Formula, Case, Theory, Remark, "Energy of molecular adsorption, with negative values meaning bound [eV]"
"dried amorphous SiO2, with strained, exposed Si and 1.4 free OH per nm²", "tricarbonyl(trimethylenemethane)ruthenium adsorbed on a full inhibitor layer of butanethiol (bound by BuSH → C4H9S* + H*; 0.7 per nm²), 1.45 nm² cell", r2SCAN+rVV10, not checked against measurements; one patch of a glass that a learned potential made; the slab has a lower form, -0.76
clean TiN (100) facet, "RuO4 adsorbed on a full inhibitor layer of 1-hexyne (bound by BuCCH → C6H9* + ½ H2; 5.6 per nm²), 1.78 nm² supercell", r2SCAN+rVV10, "not checked against measurements; it binds more strongly between the inhibitors; its electronic state is in doubt; the adsorbed precursor is ionized, so this holds only at about one per cell", -0.82
clean (111) surface of copper, "H2O adsorbed on a full inhibitor layer of (dimethylamino)dimethyl(octyl)silane (bound by SiMe2(nOct)(NMe2) → SiC12H28N* + ½ H2; 1.3 per nm²), 1.48 nm² supercell", RPBE//r2SCAN+rVV10, r2SCAN+rVV10 missed its lab check on layers' densities and losses, 0.09
clean (110) surface of tungsten, "trichloro(cyclopentadienyl)hafnium adsorbed on a full inhibitor layer of aniline (bound by aniline → C6H6N* + ½ H2; 2.7 per nm²), less one molecule per cell,, 1.48 nm² supercell", rev-vdW-DF2//r2SCAN+rVV10, not checked against measurements, -1.53
amorphous HfO2 with 6.7 OH per nm², "tetrakis(dimethylamido)hafnium adsorbed on a full inhibitor layer of 1-octanethiol (bound by OctSH + OH* → C8H17S* + H2O; 4.2 per nm²), 1.19 nm² cell", ωB97M-V//r2SCAN+rVV10, not checked against measurements; one patch of a glass that a learned potential made, -0.76
clean (111) surface of iridium, "tetrakis(dimethylamido)hafnium adsorbed, 1.02 nm² supercell", RPBE//r2SCAN+rVV10, not checked against measurements, -0.07
clean (0001) surface of ruthenium, "tetrakis(dimethylamido)hafnium adsorbed on a full inhibitor layer of butyltrihydroxysilane (bound by Si(nBu)(OH)3 → SiC4H11O3* + ½ H2; 5.1 per nm²), 1.57 nm² supercell", optB88-vdW//r2SCAN+rVV10, not checked against measurements, -0.87
amorphous Al2O3 with 7.2 OH per nm² after the reaction O-H* + Ru(EtCp)(NC4H4) → O-Ru(EtCp)* + pyrrole, "H2 adsorbed, 1.11 nm² supercell", optB88-vdW//r2SCAN+rVV10, not checked against measurements; one patch of a glass that a learned potential made; the precursor's own reaction is doubtful; the reference surface relaxed to a lower form; the slab has a lower form, -0.17